First-principles data

formula  space group  system  functional  calculated ΔE (lowest direct gap − fundamental gap, free-standing 1L) [eV]  monolayer ionization potential [eV]  vacuum-level shift from one side of a freestanding layer to the other [eV]  calculated band gap increase from bulk to freestanding monolayer [eV]  net sheet magnetisation of a free-standing layer [μB per nm²]
rhombohedral TeS₂  R3̄m, #166  -  r2SCAN+rVV10  0.72  6.21  0.00  0.28  0
monoclinic InAsTe₃  P2₁/m, #11  orbitals: As In Te  r2SCAN+rVV10  0.04  5.31  0.00  0.14  0